Simulation summary

Compound; Space group; Case; Functional; Remark; Resistivity from phonons at 300 K (in the basal plane) [μΩ cm]; Resistivity from phonons at 300 K (along c) [μΩ cm]; Electron-phonon coupling constant λ; Electrons' mean free path at 300 K [nm]
TaZr2C3; P4/nmm; -; DFT-r2SCAN; -; 45.74; 41.99; 0.904; 5.289
VTiSi; P4/nmm; -; DFT-r2SCAN; -; 24.43; 57.41; 0.433; 3.935
Sc2N; P63mc; -; DFT-r2SCAN; -; 35.34; 56.79; 0.318; 4.317
HfAs; R3m; -; DFT-PBEsol; doubtful; 38.48; 65.51; 0.122; 13.94
Ti6O; P-31m; -; DFT-r2SCAN; -; 91.94; 41.71; 0.394; 3.037
YZrSb; P4/nmm; -; DFT-r2SCAN; -; 32.70; 130.9; 0.400; 4.072
SrCuGa3; I4mm; -; DFT-r2SCAN; -; 11.78; 16.05; 0.440; 9.756
Sc6Al2CN; Fm-3m; +2.4% uniaxial deformation along [111], cell otherwise fixed; DFT-PBEsol; -; 23.22; 23.15; 0.106; 13.81
Pt2Ag; P-3m1; -; DFT-r2SCAN; -; 7.936; 11.53; 0.366; 9.163
ZrTaAlC; P63mc; at the lattice parameters of TiTaAlC; DFT-PBEsol; -; 11.85; 13.54; 0.194; 15.30
AuAg2Zn; I-4m2; at the lattice parameters of AuCu2Zn; DFT-r2SCAN; -; 2.891; 2.543; 0.202; 30.32
Sc6Sn2C; P-3m1; -; DFT-r2SCAN; -; 69.17; 109.3; 0.497; 2.152
Ru5Cu; P-62m; on the lattice of Ru5Pt; DFT-PBEsol; -; 33.40; 25.91; 0.452; 3.883
BaPd2Ga; R-3m; -; DFT-r2SCAN; -; 18.68; 117.0; 0.499; 5.743
W4Al3; I4/mmm; -; DFT-r2SCAN; -; 47.62; 199.0; 1.537; 8.785
Hf2TaCN2; I4/mmm; -; DFT-PBEsol; -; 11.69; 35.96; 0.606; 5.986
Pt5InP; P4/mmm; at the lattice parameters of Pt5AlP; DFT-r2SCAN; -; 14.78; 10.27; 0.137; 30.04
CaTiIr2; P4/mmm; -; DFT-r2SCAN; -; 5.567; 4.523; 0.130; 27.41
MoTa2VC3; R3m; -; DFT-r2SCAN; -; 57.17; 100.6; 0.740; 2.564
TaVW4Mo2; P-4m2; -; DFT-r2SCAN; -; 4.883; 4.694; 0.208; 20.55
Zr2CO; R-3m; -; DFT-r2SCAN; -; 13.04; 43.60; 0.476; 7.506
AuPd3; I4/mmm; -; DFT-PBEsol; -; 9.128; 12.83; 0.237; 12.33
SrMgCu2; R3m; at the lattice parameters of SrMgZn2; DFT-r2SCAN; -; 10.98; 29.25; 0.344; 10.66
HfVAl6; P4/mmm; -; DFT-r2SCAN; -; 17.03; 25.75; 0.120; 15.64
Mg3Sc3Au2; P-62m; at the lattice parameters of Mg3Sc3Rh2; DFT-r2SCAN; -; 58.31; 26.27; 0.543; 4.557
IrPt2; I4/mmm; -; DFT-PBEsol; -; 11.48; 12.10; 0.631; 3.892
Zr4In2BO; P-3m1; -; DFT-r2SCAN; -; 52.18; 191.8; 1.057; 3.720
HfRuIr6; P4/mmm; -; DFT-r2SCAN; -; 16.61; 15.19; 0.421; 5.335
Pd5CdSe; P4/mmm; at the lattice parameters of Pd5InSe; DFT-r2SCAN; -; 30.01; 22.44; 0.279; 11.90
Ta2WNb2; I4mm; -; DFT-r2SCAN; -; 13.29; 18.32; 0.875; 4.044
Cu5Ag; P-6m2; -; DFT-r2SCAN; -; 2.821; 2.981; 0.189; 27.23
Ca2Mg3Al; R-3m; -; DFT-r2SCAN; -; 17.05; 12.17; 0.311; 10.08